First-principles data

Within r2SCAN+U, Y-124 (Ba2YCu4O8) is found to have a magnetization M of 0.07 μ_B/atom. Within HSEsol, orthorhombic perovskite LaGaO3 is found to have a low-frequency dielectric constant of 24.7. As measured, it has a static permittivity of 25 (perovskite, 298 K).